{"formula": "silver magnesium rhodium hydride AgMgRhH₆", "sg": "F4̄3m", "xc": "AM05", "formation energy [eV per atom]": -0.1}
{"formula": "YTi2N3", "sg": "P-3m1", "xc": "PET-OMat-S (machine-learned potential)", "formation energy [eV per atom]": -1.7}
{"formula": "Tl3InP2Bi2", "sg": "C2", "xc": "r2SCAN+D3(BJ)", "formation energy [eV per atom]": 0.1}
{"formula": "Ta₆Cr₂MoCo₃ intermetallic", "sg": "Immm", "xc": "DFT (PBEsol)", "formation energy [eV per atom]": -0.1}